copper (#225), glide on (111) with slip vector 1/2[1$\bar{1}$0]; PBEsol on r2SCAN geometries (remark: not checked against measurements); unstable stacking-fault energy, also relaxed sideways 191 mJ/m²
ruthenium silicide (Ru$_2$Si) (#62), V$_\text{Ru}$ center; PBEsol + transition-state theory with r2SCAN vibrations (remark: the same calculation in r2SCAN missed its lab check on diffusion in compounds); base-10 logarithm of the a-axis defect diffusivity in cm²/s at 300 °C -18.8
surface reaction NH$_3$* + Cl* ⟶ NH$_2$* + HCl* on the Ni/Si-terminated NiSi(111) slab; RPBE//rev-vdW-DF2 (remark: not checked against measurements); reaction energy with each species adsorbed separately 1.33 eV
atomic nitrogen adsorbed on CoAl(110) exposing both Al and Co atoms; rev-vdW-DF2; minimum bond length from adsorbed-species nitrogen to surface cobalt 1.76 Å; minimum bond length from adsorbed-species nitrogen to surface aluminum 2.02 Å
a-InGaZnO$_4$ cooled at a rate of 270 × 10¹² K/s, Zn atom (bonded to 4 O at 1.89 to 2.22 Å), defect-free, quenched sample 5; LAK on r2SCAN geometries (remark: such values missed their lab check; a learned potential made the glass); C_Q (e²qQ/h) of ⁶⁷Zn 43.4 MHz
Co–Tl pair (neutral atoms, isolated), lowest electronic state found, classical scattering by the repulsive part of the potential, by centre-of-mass energy; scalar-relativistic PBE0 (remark: not checked against measurements); diffusion cross-section Q⁽¹⁾ at E = 100 eV 4.72 Å²; diffusion cross-section Q⁽¹⁾ at E = 300 eV 2.97 Å²; diffusion cross-section Q⁽¹⁾ at E = 1000 eV 1.65 Å²; diffusion cross-section Q⁽¹⁾ at E = 3000 eV 0.921 Å²
LaF$_3$(0001) facet, ligand transfer F* + Hacac → acac* + HF, which hands acac to a top La atom (originally bonded to 9 F), 1.33 nm² cell; transition-state theory on rev-vdW-DF2//r2SCAN+rVV10 (remark: r2SCAN+rVV10 missed its lab check on barriers; a higher saddle may lie on the way; a lower path may exist; other bonds change too; the products lie above the transition state); common logarithm of the reaction frequency per free site in s⁻¹ at 150 °C, gas supplied at 1 Torr 1.4; common logarithm of the reaction frequency per free site in s⁻¹ at 250 °C, gas supplied at 1 Torr 1.2; common logarithm of the reaction frequency per free site in s⁻¹ at 350 °C, gas supplied at 1 Torr 1.1; lg(k/s⁻¹) at 150 °C, reactant already adsorbed 3.3; lg(k/s⁻¹) at 250 °C, reactant already adsorbed 5.3; lg(k/s⁻¹) at 350 °C, reactant already adsorbed 6.6
gas-phase dissociation MeCH=NH → HCNH + CH3, parent molecule: ethanimine; CCSD(T)//ωB97X-D3(BJ) (remark: not checked against measurements); ΔE$_{diss}$(0 K) 3.79 eV